Formula & Symmetry & System & Theory & Result \\
\hline
intermetallic V$_7$Rh & No. 139 & - & r2SCAN+rVV10 & DOS near E$_F$ (about ±0.4 eV) 0.952 states/eV per atom \\
Ga$_4$NP$_2$Sb & No. 156 & (11$\bar{2}$0) slab, 3.8 Å slab & r2SCAN+D3(BJ)-ATM & surface energy γ 0.32 J/m² \\